Computed values

We ran r²SCAN on Hf₅TiRu₄ (P4/mmm) and found that its ωp is 3.10 eV, its √⟨v_F²⟩ is 3.59 ×10⁵ m/s, its ρλ is 21.8 ×10⁻¹⁶ Ω m², its minimum plasma frequency is 2.54 eV, its maximum plasma energy ħω_p is 3.35 eV and its resistivity–mean free path product along the best axis is 18.5 ×10⁻¹⁶ Ω m².

We ran r²SCAN on Li2AgInCl6 (R3) and found that its formation energy relative to the convex hull is 8 meV atom⁻¹, its cohesion energy is 3.13 eV/atom and its density is 3.43 g/cm^3.

We ran r²SCAN on Sc2CoAu (P4/mmm) and found that its size of the Co NMR quadrupolar coupling CQ is 24.0 MHz and its highest ν_NQR(Co) is 5.15 MHz.

When Fe₂GaO₂(BO₃) (Pbam) is calculated with r2SCAN+U shifted to the HSE06 gap, the refractive index extrapolated to infinite wavelength is 1.92, the high-frequency dielectric constant is 3.69, the n(589 nm) is 1.96, the birefringence in the long-wavelength limit is 0.051, the optical anisotropy Δn (589 nm) is 0.056 and the E_onset (direct absorption, α = 1/μm) is 3.80 eV.

We ran r²SCAN on Nb₂GaSb₃ (P4̄m2) and found that its shortest Ga–Sb bond length is 2.71 Å, its shortest Nb–Ga bond length is 2.86 Å and its shortest Nb–Sb bond length is 2.86 Å.

When C₈H₆BrIN₂O₃ (P1̄) is calculated with r2SCAN with spin–orbit coupling, the valence-band spin splitting is 0.00 meV, the valence-band spin-splitting constant is 0.00 eV Å, the conduction-band spin splitting Δc is 0.00 meV and the linear spin-splitting coefficient of the conduction band is 0.00 eV Å.

We ran r2SCAN+U on Cs₂CoO₃ (Cmce) and found that its mean Cs Bader volume is 34.6 Å³, its mean Co Bader volume is 9.2 Å³ and its mean O Bader volume is 17.2 Å³.

When C₇H₁₀FN₃O₃S (P1̄) is calculated with r2SCAN+rVV10, the mean atomic volume is 9.6 Å³ per atom.

We ran r²SCAN on GdPaO4 (R-3m) and found that its Gd 5d orbital occupancy per atom is 1.1, its occupied Gd 5d band center relative to the valence band maximum is -2.40 eV, its Gd 4f orbital occupancy per atom is 7.1, its occupied Gd 4f band center relative to the valence band maximum is -2.05 eV, its Pa 6d orbital occupancy per atom is 1.5 and its occupied Pa 6d band center relative to the valence band maximum is -3.22 eV.

When BaAg₂TiF₈ (P2/m) is calculated with r²SCAN, the mean Ag Bader volume is 20.8 Å³, the mean Ba Bader volume is 24.8 Å³, the mean Ti Bader volume is 6.5 Å³ and the mean F Bader volume is 14.3 Å³.

We ran r²SCAN on Ti₂VPt (Ama2) and found that its avg. Bader charge (Ti) is 1.07 e, its avg. Bader charge (V) is 0.46 e and its avg. Bader charge (Pt) is -2.60 e.

We ran r2SCAN+rVV10 on Ce₂USe₄ (I4̄2d) and found that its avg. Bader charge (Ce) is 1.67 e, its avg. Bader charge (U) is 1.71 e and its avg. Bader charge (Se) is -1.26 e.